trigonal In3Sb2 (10-10) (P-3m1), 17.0 Å film by DFT (PBEsol) → mean density of states in a window of roughly ±0.2 eV centred on E_F 0.305 states/eV per atom
rhombohedral Ti4Hf3N7 (R-3m), H-on-N substitution (H_N) (site 4 of 4), 14.3% H by DFT (r2SCAN) → lattice parameter a 3.077 Å, length of lattice vector c 53.05 Å, average nearest-neighbor distance at the 6-coordinate dopant site 2.238 Å, relative change in volume per atom -0.788 %
tetragonal Pt4La4Sr (100) (I4/m), 4.8 Å film by DFT (r2SCAN) → average distance from each atom to its closest neighbor 2.837 Å, geometric slab thickness excluding atomic radii 3.882 Å, shortest interatomic distance 2.816 Å
InAlSb2 (R3m) by hybrid DFT (HSE06) → theoretical largest E_g near the Fermi energy 1.030 eV, theoretical electronic gap between occupied and empty levels 1.030 eV
rhombohedral AlGa8Ni6 (10-11) (R-3), 11.1 Å film by DFT (r2SCAN) → average distance from each atom to its closest neighbor 2.378 Å, geometric slab thickness excluding atomic radii 10.17 Å, shortest interatomic distance 2.315 Å
NiAs-type ScTe, Mg-on-Sc substitution (Mg_Sc), 5.56% Mg by hybrid DFT (HSE06) → mean density of states in a window of roughly ±0.4 eV centred on E_F 0.499 states/eV per atom
rhombohedral Ni2MoSi3 (R3m), Nb-on-Mo substitution (Nb_Mo), 1 in 4 by BEEF-vdW (remark: doubtful: it includes the strain energy of another functional's geometry) → energy of substitution -0.82 eV
rhombohedral Ti2MgC (R-3m), neutral Mg vacancy (V_Mg), 28-atom cell, from the pure elements by mBEEF (remark: doubtful: it includes the strain energy of another functional's geometry) → energy of formation 1.55 eV
orthorhombic Hg2CdSeTe2 (010) (Cmc21), 3.9 Å film by DFT (r2SCAN) → theoretical energy band gap 1.42 eV
Ti6WAl5 (Cmmm), (010) surface, 18.5 Å film by DFT (PBEsol) → theoretical energy band gap 0.00 eV
Ir2Ti2Mg, thin film exposing the (101) face, about 11 Å thick (on the ordered crystal's own axes), with Ru for the outermost Ir by hybrid DFT (HSE06) → theoretical energy band gap 0.00 eV
monoclinic Cu5Ru (C2/m) by hybrid DFT (HSE06) (remark: doubtful: it includes the strain energy of another functional's geometry) → ΔH_f 0.15 eV per atom